r²SCAN on r²SCAN+rVV10 geometries gives an O atom (bonded to N and Si of the surface) of reacted atomic O (turned into H2NO (with NH2 from the slab, on Si)) on (101) facet of SiO$_{2}$ in the α-cristobalite phase capped with 4.9 NH$_{2}$ per nm² (coverage 0.61 per nm²) (remark: one of several forms of this termination; the surface is metastable, as it has a lower form; other products may be lower) a ground-state QTAIM charge of O of -1.03 e, a Bader charge on core-ionised O, counting the hole's positive charge of -0.57 e and a change in adsorbate Bader electron population from the ground state to the core-hole state (overestimates electron transfer) of 0.53.
r2SCAN gives a substitutional bismuth impurity at the yttrium site (BiY) in C-type yttrium oxide (charge 0, on the Y site with 6 O at 2.28 Å, atom: O with 3 Y at 2.24 to 2.34 Å and 1 Bi at 2.37 Å, 2.4 Å from the defect) an O Bader charge q (ground state) of -1.42 e and a change in O Bader charge relative to the perfect crystal of 0.05 e.
r2SCAN predicts that an extra O atom in amorphous Ta4N5 (in one cell, at the most stable site, with nearby atoms Ta 1.95, Ta 2.15, Ta 2.36 Å away) (remark: a most stable site has a host atom moved to another place, and a lower one may have been missed; a learned potential made the glass) has a q$_{Bader}$(O) of -1.25 e, a rough estimate of the partial volume of oxygen of 6.2 Å³ and a largest single-atom displacement in the host matrix (species: N) of 2.80 Å.
r²SCAN on r²SCAN+rVV10 geometries gives a surface O atom (bonded to H and 2 Sn; level with the adsorbate-free surface's top heavy atom) beside reacted acetylacetone (enol) (split into C5H7O2 (on Sn) and H (on O)) on clean (110) face of SnO$_{2}$ in the rutile structure (coverage 0.78 per nm²) (remark: other products may be lower) a ground-state QTAIM charge of O of -1.28 e and a Bader charge on core-ionised O, counting the hole's positive charge of -0.84 e.
r²SCAN on r²SCAN+rVV10 geometries predicts that an O atom (in C4H10AlO; bonded to C and Al; accepting an H bond from O) of the adsorbed product of the step O-H* + AlMe2(OiPr) → O-AlMe(OiPr)* + CH4 on hydroxylated anatase TiO$_{2}$(001) surface (4.7 terminal OH/nm²) (coverage 0.78 per nm²) (remark: the real surface's full reconstruction is left out; the product may have lower forms) has a ground-state QTAIM charge of O of -1.34 e, a Bader charge on core-ionised O, counting the hole's positive charge of -0.77 e and a change in adsorbate Bader electron population from the ground state to the core-hole state (overestimates electron transfer) of 0.17.
r2SCAN predicts that Al on Zr's site next to Al on Zr's site in monoclinic ZrO2 (space group P21/c) (charge -2) has a QTAIM charge of a single O atom 4.5 Å away from the defect centre of -1.31 e.
r2SCAN gives Cl on O's site next to La on Al's site in alpha-Al2O3 (space group R-3c) (charge +1) a ⟨q$_{Bader}$⟩ over 2 O atoms at 2.2 Å from the defect centre of -1.58 e, a ⟨q$_{Bader}$⟩ over 2 O atoms at 2.3 Å from the defect centre of -1.62 e, a QTAIM charge of a single Al atom 2.5 Å away from the defect centre of 2.49 e, a QTAIM charge of a single Al atom 2.6 Å away from the defect centre of 2.50 e, a QTAIM charge of a single O atom 2.7 Å away from the defect centre of -1.66 e and a QTAIM charge of a single Al atom 3.1 Å away from the defect centre of 2.49 e.
r2SCAN gives Al on Hf's site next to Ta on Hf's site in monoclinic HfO2 (space group P21/c) (charge 0, atom: O with 1 Al at 2.02 Å, 1 Ta at 2.05 Å and 1 Hf at 2.13 Å, 2.0 Å from the defect) an O Bader charge q (ground state) of -1.35 e and a change in O Bader charge relative to the perfect crystal of -0.06 e.